Computed values

GGA-PBEsol run on Mo3Cr4 (#12) finished: R(589 nm) = 63.53 %, real part of the complex refractive index at 589 nm = 3.803, real part of the complex refractive index at 193 nm = 0.838